DFT results

Calculations on tetragonal GeHfNbTi (#99) with PBEsol yield a lowest optical phonon at the zone centre (negative if imaginary) of 138.1 cm⁻¹. Calculations on rhombohedral C₂Hf₂V (#166) with HSE06 yield a lowest optical phonon at the zone centre (negative if imaginary) of 65.66 cm⁻¹. Calculations on trigonal O₂SSc₂ (#164) with r2SCAN yield a lowest optical phonon at the zone centre (negative if imaginary) of 197.2 cm⁻¹, a mean lattice thermal conductivity at 300 K of 15.61 W/(m K), a lattice thermal conductivity across the c axis at 300 K of 17.38 W/(m K), a lattice thermal conductivity along the c axis at 300 K of 12.06 W/(m K) and a mean lattice thermal conductivity at 300 K with a single isotope of each element of 15.75 W/(m K). Calculations on orthorhombic AgCu₂PS₄ (#31) ([010] axis strained uniaxially by +2.4%) with r2SCAN yield a lowest optical phonon at the zone centre (negative if imaginary) of 41.00 cm⁻¹, a mean electronic relative permittivity of 7.843 and a long-wavelength refractive index (mean over directions) of 2.800. Calculations on pyrite-type O₂Zn with PBEsol yield a lowest optical phonon at the zone centre (negative if imaginary) of 125.7 cm⁻¹, a mean lattice thermal conductivity at 300 K of 11.92 W/(m K) and a mean lattice thermal conductivity at 300 K with a single isotope of each element of 12.17 W/(m K). With SevenNet-l3i5 (machine-learned potential), we obtain for rhombohedral FeNb₂V₃ (#166) ((0001) plane strained biaxially by +3%) a lowest optical phonon at the zone centre (negative if imaginary) of 107.9 cm⁻¹. Calculations on trigonal MoNbSeTe₃ (#156) with r²SCAN+rVV10 yield a lowest optical phonon at the zone centre (negative if imaginary) of 21.85 cm⁻¹. Calculations on pyrite-type O₂Si (3 GPa) with PET-OMAD-S (machine-learned potential) yield a lowest optical phonon at the zone centre (negative if imaginary) of 326.4 cm⁻¹. With r2SCAN, we obtain for orthorhombic CoPS (#31) ([100] axis strained uniaxially by +1%) a lowest optical phonon at the zone centre (negative if imaginary) of 203.4 cm⁻¹. Calculations on trigonal ordered BeCd₀.₂₅Zn₀.₇₅S₂ (#156) with PET-MAD-S 1.6 (machine-learned potential) yield a lowest optical phonon at the zone centre (negative if imaginary) of 34.17 cm⁻¹, a mean lattice thermal conductivity at 300 K of 13.63 W/(m K), a lattice thermal conductivity across the c axis at 300 K of 16.67 W/(m K), a lattice thermal conductivity along the c axis at 300 K of 7.549 W/(m K) and a mean lattice thermal conductivity at 300 K with a single isotope of each element of 14.38 W/(m K). Calculations on orthorhombic AlCa₃In₂ (#65) with PET-MAD-S 1.6 (machine-learned potential) yield a lowest optical phonon at the zone centre (negative if imaginary) of 32.35 cm⁻¹. Calculations on monoclinic CdI₃Na (#12) with SevenNet-0+D3(BJ) (machine-learned potential) yield a lowest optical phonon at the zone centre (negative if imaginary) of 22.03 cm⁻¹. Calculations on monoclinic Br₃Te (#8) with optB88-vdW yield a lowest optical phonon at the zone centre (negative if imaginary) of 27.86 cm⁻¹. Calculations on AlPO2S2 (P1) with SevenNet-0 (machine-learned potential) yield a lowest optical phonon at the zone centre (negative if imaginary) of 98.98 cm⁻¹. Calculations on orthorhombic AgNaSe (#67) with PBEsol yield a lowest optical phonon at the zone centre (negative if imaginary) of 38.95 cm⁻¹, a mean electronic relative permittivity of 4.961 and a long-wavelength refractive index (mean over directions) of 2.227. With LDA, we obtain for trigonal Ca₂S₃Y (#164) a lowest optical phonon at the zone centre (negative if imaginary) of 127.2 cm⁻¹. Calculations on orthorhombic ordered Hf₀.₅Zr₀.₅O₂ (#65) ((100) plane strained biaxially by +0.5%) with r2SCAN yield a lowest optical phonon at the zone centre (negative if imaginary) of 112.0 cm⁻¹, a mean lattice thermal conductivity at 300 K of 18.53 W/(m K) and a mean lattice thermal conductivity at 300 K with a single isotope of each element of 18.70 W/(m K). With PET-OMAD-S (machine-learned potential), we obtain for BaCa3Zn4Ge4 (C2/m) (-2.4% uniaxial strain along [001], other dimensions held) a lowest optical phonon at the zone centre (negative if imaginary) of 49.07 cm⁻¹. Calculations on tetragonal Ga₂Se₂Te (#109) ((110) plane strained biaxially by -3%) with HSE06 yield a lowest optical phonon at the zone centre (negative if imaginary) of 43.61 cm⁻¹. Calculations on Li2TeI6 (P-31m) with HSE06+D3 yield a lowest optical phonon at the zone centre (negative if imaginary) of 45.61 cm⁻¹. With PET-OMAD-S (machine-learned potential), we obtain for trigonal ordered Na₀.₅Li₀.₅BeBi (#164) a lowest optical phonon at the zone centre (negative if imaginary) of 29.87 cm⁻¹. With PBEsol, we obtain for orthorhombic CuGaNi (#38) a lowest optical phonon at the zone centre (negative if imaginary) of 76.09 cm⁻¹. With HSE06, we obtain for cubic InOSr₃ (#221) (under biaxial strain of +2% in the (001) plane, other dimensions fixed) a lowest optical phonon at the zone centre (negative if imaginary) of 72.87 cm⁻¹. Calculations on tetragonal AuGaSe₂ (#84) with LDA yield a lowest optical phonon at the zone centre (negative if imaginary) of 39.90 cm⁻¹.